Q: What does PBEsol ΔSCF on r²SCAN+rVV10 geometries give for a Cl atom (in Cl4W; bonded to W, and to Co of the surface; one of 3 alike) of the adsorbed product of the step WCl5 → WCl4* + Cl* on clean Co(0001) surface (surface concentration Γ = 1.19 nm⁻²) (remark: its lab check passed, but had no case like this; the program warned about the relaxation's electronic state; the product may have lower forms)?
A: The EB(Cl 2p3/2) (EF = 0, calibrated to one experimental line) is 198.75 eV.